Formula & Symmetry & Theory & net magnetization [μ_B/atom] \\
\hline
Y$_{3}$CoGa$_{3}$ & C2/m, no. 12 & r2SCAN meta-GGA & 0.00 \\
Fe$_{5}$NiRh$_{6}$ & Cmmm, no. 65 & r2SCAN meta-GGA & 1.99 \\
Na$_{6}$Fe$_{2}$(CO$_{3}$)$_{4}$(SO$_{4}$) & Fddd, no. 70 & r²SCAN+U & 0.00 \\
CoNiZn6 & I4/mmm & r2SCAN meta-GGA & 0.00 \\
Sc$_{6}$InAl$_{5}$ & Immm, no. 71 & r2SCAN meta-GGA & 0.00 \\
Ni3Mn2W(PO4)6 & P1 & r²SCAN+U & 0.39 \\
Na$_{4}$LiNp$_{3}$N$_{8}$ & R$\bar{3}$m, no. 166 & r2SCAN meta-GGA & 0.00 \\
AgHfSi$_{2}$O$_{7}$ & C2, no. 5 & r2SCAN meta-GGA & 0.00 \\
Ba$_{2}$Ru$_{3}$O$_{10}$ & C2/m, no. 12 & r2SCAN meta-GGA & 0.01 \\
SrCeCuSeS2 & Cmcm & r2SCAN meta-GGA & 0.00 \\
NiI$_{2}$F$_{2}$ & Cmmm, no. 65 & r²SCAN+U+rVV10 & 0.25 \\
Eu$_{2}$(SO$_{4}$)$_{3}$ & R$\bar{3}$c, no. 167 & r2SCAN meta-GGA & 0.71 \\
Ca$_{3}$AgO$_{4}$ & Cmmm, no. 65 & r2SCAN meta-GGA & 0.00 \\
SrMn$_{5}$P$_{3}$ & Cmcm, no. 63 & r2SCAN meta-GGA & 0.00 \\
MnTiTe$_{4}$ & P$\bar{3}$m1, no. 164 & r²SCAN+rVV10 & 0.52 \\
LiAg$_{3}$Mn$_{2}$O$_{6}$ & C2/m, no. 12 & r²SCAN+U & 0.00 \\
TiZnIn & P6$_{3}$/mmc, no. 194 & r2SCAN meta-GGA & 0.00 \\
Nb2Co3Ga & P63/mmc & r2SCAN meta-GGA & 1.07 \\
Y$_{2}$FeSn$_{4}$ & Amm2, no. 38 & r2SCAN meta-GGA & 0.00 \\
CaBi$_{2}$IrO$_{8}$ & Cmmm, no. 65 & r2SCAN meta-GGA & 0.00 \\
RbMnIBr$_{2}$ & P2$_{1}$/m, no. 11 & r²SCAN+U+rVV10 & 0.00 \\
CrV(PO$_{4}$)$_{2}$ & P1, no. 1 & r²SCAN+U & 0.03 \\
K$_{2}$AgCeCl$_{8}$ & P$\bar{1}$, no. 2 & r²SCAN+rVV10 & 0.00 \\
Tl$_{3}$Pu$_{2}$ZrS$_{6}$ & C2/m, no. 12 & r²SCAN+rVV10 & 0.92 \\